YRh2P2 (space group P4/nmm) was studied in PET-OMat-S (machine-learned potential), where its formation energy from the elements equals -1.10 eV atom⁻¹. monoclinic Sr2Ag2ZrSe4S (space group Cm) was studied in SevenNet-0 (machine-learned potential), where its formation energy from the elements equals -1.26 eV atom⁻¹. orthorhombic Zn2SnPbAs2Sb2 (space group Ama2) was studied in DFT (PBEsol), where its formation energy from the elements equals 0.01 eV atom⁻¹. Within optPBE-vdW, tetragonal BaIn6Al2 (space group P4/mmm) is found to have a formation energy from the elements of -0.11 eV atom⁻¹. Hf4Fe3Zn (space group P4/mmm) was studied in vdW-DF-cx, where its formation energy from the elements equals -0.31 eV atom⁻¹. tetragonal Y5OSe4 (space group I4/m) was studied in MACE-MPA-0 (machine-learned potential), where its formation energy from the elements equals -1.90 eV atom⁻¹. cubic HfFeZn4 (space group F-43m) was studied in DFT (r2SCAN), where its formation energy from the elements equals -0.03 eV atom⁻¹. Within DFT (r2SCAN), tetragonal Rh3Ni3Cu2Al8 (space group P4/mmm) is found to have a formation energy from the elements of -0.73 eV atom⁻¹. orthorhombic Rh2CoAl3 (space group Cmmm) was studied in DFT (PBEsol), where its formation energy from the elements equals -0.90 eV atom⁻¹. Within DFT (r2SCAN), cubic ZrPd2In (space group Fm-3m) is found to have a formation energy from the elements of -0.77 eV atom⁻¹. Within DFT (PBEsol), tetragonal HfSnSi2O8 (space group I-4m2) is found to have a formation energy from the elements of -2.76 eV atom⁻¹. BaCa2Cu2In2 (space group R-3m) was studied in DFT (r2SCAN), where its formation energy from the elements equals -0.27 eV atom⁻¹. orthorhombic TiTa3B4 (space group Pmm2) was studied in vdW-DF3-opt2, where its formation energy from the elements equals -0.85 eV atom⁻¹. rhombohedral Sn5S6 (space group R-3m) was studied in rev-vdW-DF2, where its formation energy from the elements equals -0.52 eV atom⁻¹. Within DFT (PBEsol), rhombohedral Ta6Pd7 (space group R-3m) is found to have a formation energy from the elements of -0.19 eV atom⁻¹. Within r²SCAN+rVV10, orthorhombic Rh4AgCu (space group Amm2) (remark: doubtful: it includes the strain energy of another functional's geometry) is found to have a formation energy from the elements of 0.23 eV atom⁻¹.